First-principles data

MoNb₃Ta₂W₆ (space group No. 71), pressure: 1.5 GPa | r2SCAN+SOC | electronic density of states near the Fermi level (within about 0.4 eV) 0.564 states/eV per atom
NbTe₂ (space group No. 187), [1-100] axis strained uniaxially by -1% | r2SCAN+D3(BJ)-ATM | electronic density of states near the Fermi level (within about 0.4 eV) 0.745 states/eV per atom
TaTi3Si4C8 (space group R3m), at 2 GPa | DFT-HSE06 | electronic density of states near the Fermi level (within about 0.4 eV) 0.125 states/eV per atom
CuInO (space group No. 11), pressure: 1.5 GPa | MS1 | electronic density of states near the Fermi level (within about 0.4 eV) 0.158 states/eV per atom
Al₆Cu₆Ti (space group No. 71) | vdW-DF-cx | electronic density of states near the Fermi level (within about 0.4 eV) 0.327 states/eV per atom
Lu3ZrRu4 (space group C2/m) | DFT-r2SCAN | electronic density of states near the Fermi level (within about 0.4 eV) 0.706 states/eV per atom
Ag₃Pd₁₂Sn (space group No. 123) | DFT-r2SCAN | electronic density of states near the Fermi level (within about 0.4 eV) 0.872 states/eV per atom
Al₁₂CuNi (space group No. 148) | TM | electronic density of states near the Fermi level (within about 0.4 eV) 0.399 states/eV per atom